Simulation summary

| compound | case | method | remark | result |
|---|---|---|---|---|
| interstitial Cl in the stack Mo(110)/amorphous Al₂O₃/Mo(110), with 6.2 additional O/nm² | separation of 2.2 Å from the electrode's top atomic plane facing interface 1, areal concentration 8.9×10¹³ cm⁻² | DFT (PBEsol) | one site in one model; includes another atom's leaving its site | defect-to-electrode electron transfer (Bader charge analysis) -0.36; Q_Bader(Cl) -0.82 e |
| gas-phase dissociative ionization e⁻ + BCl2(StBu) → BCl2⁺ + StBu + 2 e⁻ | - | r2SCAN-D4//ωB97X-D3(BJ) | not checked against measurements | thermochemical threshold at 0 K 11.67 eV |